| compound | space group | system | method | solution energy of Nb [eV] | enthalpy of dissolution per Nb atom at saturation [eV] | volume change per Nb solute atom [Å^3] |
|---|---|---|---|---|---|---|
| Zr2GaC | P63/mmc | dilute Nb solute | r²SCAN | -0.61 | -0.15 | -4.8 |
| β-ZrSi | Cmcm | dilute Nb solute | r²SCAN | -1.04 | 0.44 | -5.1 |
| WC-type RuB | - | dilute solid solution of niobium | r²SCAN | 0.87 | 2.30 | 5.2 |
| Ta5N6 | P63/mcm, hexagonal | dilute solid solution of niobium | r²SCAN | -1.77 | -0.08 | 0.2 |
| ScZr5N4 | C2/m, monoclinic | dilute solid solution of niobium | r²SCAN | 0.52 | 0.52 | -4.3 |
| HfZr3N2 | P-3m1, trigonal | dilute solid solution of niobium | r²SCAN | 0.48 | 0.48 | -3.6 |
| Zr8C3N4 | C2/m, monoclinic | dilute solid solution of niobium | r²SCAN | 0.56 | 0.56 | -3.7 |
| Hf8C4N | R-3m, rhombohedral | dilute solid solution of niobium | r²SCAN | 0.33 | 0.33 | -2.6 |